compound  symmetry  theory  result
CoSbSe  P213  r²SCAN+rVV10  volume 17.8 Å³ per atom
Ba3Al2ThO8  Pc  r2SCAN  formation energy -3.36 eV per atom